DFT results

ZrN (space group Fm-3m), C trapped at a vacancy of N, C next to 6 Zr by DFT-r2SCAN → shortest C-Zr distance 2.28 Å, distance of C from the nearest ideal N site (a vacated one) 0.00 Å